Simulation summary

Compound & Case & Theory & Remark & Frequency of the a-polarised soft phonon [cm⁻¹] & Soft phonon frequency for polarization along b [cm⁻¹] & Soft-mode frequency ω$_s$ in the c direction [cm⁻¹] & Proportion of the ionic dielectric response along a arising from the soft phonon & Soft-mode share of the b-axis lattice permittivity & Proportion of the ionic dielectric response along c arising from the soft phonon \\
\hline
TiO$_2$ (rutile) & (100) film strained 25% of the way to the lattice of IrO2, space group P42nm, the ideal rutile cell's axes & DFT (PBEsol) & the same calculation in r2SCAN+rVV10 missed its lab check; functionals disagree on whether it's polar; the cell is polar, so this may be a frozen ferroelectric's response; r2SCAN+rVV10 missed a lab check of how strain shifts anatase's soft mode; undoped rutile TiO2 comes out much too soft & 119 & 121 & 133 & 0.98 & 0.98 & 1 \\
perovskite-structured PbTiO$_3$ & (001) film at -3% biaxial strain, space group P4mm, pseudocubic axes a ≤ b & DFT (LDA) & the same calculation in r2SCAN+rVV10 missed its lab check; functionals give different forms of the perovskite cell; the cell is polar, so this may be a frozen ferroelectric's response; r2SCAN+rVV10 missed a lab check of how strain shifts anatase's soft mode & 98 & 98 & 158 & 0.56 & 0.56 & 0.59 \\
a (001) superlattice of rock-salt MgO and BeO & 3 and 1 cation planes in turn, stress-free, space group P21, pseudocubic axes a ≤ b & DFT (PBEsol) & the same calculation in r2SCAN+rVV10 missed its lab check; functionals give different space groups & 288 & 302 & 195 & 0.14 & 0.13 & 0.28 \\
Be-substituted rocksalt MgO (4 Be_Mg per 16-f.u. cell) & one quasi-random cell, (111) film at +2% biaxial strain, space group P1, pseudocubic axes a ≤ b ≤ c & r2SCAN+rVV10 & this method missed its lab check; for one orientation of the dopants; r2SCAN+rVV10 missed a lab check of how strain shifts anatase's soft mode & 384 & 273 & 433 & 0.09 & 0.07 & 0.11 \\
perovskite superlattice with SrTiO$_3$ and SrZrO$_3$ layered parallel to the (111) plane & 2 and 2 cation planes in turn, stress-free, space group Pc, pseudocubic axes a ≤ b ≤ c & DFT (LDA) & the same calculation in r2SCAN+rVV10 missed its lab check; omits the quantum motion that keeps real SrTiO3 non-polar & 109 & 95 & 95 & 0.15 & 0.17 & 0.17 \\
rutile-type TiO$_2$ with 2 substitutional Sc on the Ti sublattice and 1 vacancy on the O sublattice per 8-formula-unit cell & lowest arrangement found, (101) film clamped to the lattice of IrO2, space group P1, the ideal rutile cell's axes & r2SCAN+rVV10 & this method missed its lab check; r2SCAN+rVV10 missed a lab check of how strain shifts anatase's soft mode; undoped rutile TiO2 comes out much too soft & 224 & 224 & 270 & 0.19 & 0.20 & 0.16 \\
anatase TiO2 with 2 Al for Ti and 1 O vacancy in 16 formula units & one quasi-random cell, stress-free, space group P1, the ideal anatase cell's axes a ≤ b & DFT (LDA) & the same calculation in r2SCAN+rVV10 missed its lab check & 286 & 461 & 358 & 0.09 & 0.07 & 0.37 \\
perovskite SrZrO3 & (001) film at +2% biaxial strain, space group Pnma, pseudocubic axes a ≤ b & DFT (PBEsol) & the same calculation in r2SCAN+rVV10 missed its lab check; r2SCAN+rVV10 missed a lab check of how strain shifts anatase's soft mode & 115 & 115 & 109 & 0.32 & 0.32 & 0.17 \\